| Formula | Space group | Method | Formation enthalpy [eV/atom] |
|---|---|---|---|
| tetragonal Ba2InO4 | I4/mmm, tetragonal | r2SCAN+rVV10 | -2.35 |
| monoclinic BaTi2O5 | C2, monoclinic | DFT (r2SCAN) | -3.39 |
| kyanite-type Al2GeO5 | P-1 | DFT (r2SCAN) | -2.76 |
| orthorhombic Fe2AlB2 | Cmmm, orthorhombic | DFT (r2SCAN) | -0.31 |